When monoclinic Ge1 Si3 Ti3 Zr1 (Pm) (-0.75% biaxial strain in the (001) plane) is calculated with PET-OMat-S (machine-learned potential), the volume is 15.9 Å³ per atom.